{"compound": "Br2SSc2Se", "space_group": "Pmm2, #25", "method": "HSE06 hybrid DFT", "calculated direct band gap [eV]": 2.68, "calculated E_gap with SO coupling [eV]": 2.48}
{"compound": "As4Ni4Zr3", "space_group": "I-42m, #121", "method": "HSE06 hybrid DFT", "calculated direct band gap [eV]": 1.23, "calculated E_gap with SO coupling [eV]": 0.83}
{"compound": "O3Sr", "space_group": "Aea2, #41", "method": "HSE06 hybrid DFT", "calculated direct band gap [eV]": 4.48, "calculated E_gap with SO coupling [eV]": 4.48}
{"compound": "C4O12PbSr3", "space_group": "R32, #155", "method": "HSE06 hybrid DFT", "calculated direct band gap [eV]": 5.77, "calculated E_gap with SO coupling [eV]": 4.73, "calculated SOC-corrected minimum direct gap [eV]": 4.73}